Calculated properties

isolated slab with 8 metal-atom layers built from bulk ferroelectric Pca21 ZrO<sub>2</sub> in the (110) orientation, polar axis ∥ c, double-sided HCl adsorption at 3 per 37 Å² per face by r2SCAN+rVV10 (remark: not checked against measurements; sensitive to the arrangement of H; the k-mesh can miss a band edge) -> χ (bulk CBM, two-surface average) 4.28 eV
a free-standing (110) film of 8 cation layers cut from polar orthorhombic (Pca21) Hf0.5Zr0.5O2, polar axis c, Hf and Zr in alternate planes, with 3 HCl taken up on each face per 37 Å² cell by r2SCAN+rVV10 (remark: not checked against measurements; sensitive to the arrangement of H; the k-mesh can miss a band edge) -> χ (bulk CBM, two-surface average) 4.09 eV
a free-standing (010) film of 6 cation layers cut from polar orthorhombic (Pca21) HfO2, polar axis c, with 2 NH3 taken up on each face per 26 Å² cell by HSE06 on r2SCAN+rVV10 geometries (remark: not checked against measurements; sensitive to the arrangement of H; the k-mesh can miss a band edge) -> χ (bulk CBM, two-surface average) -0.18 eV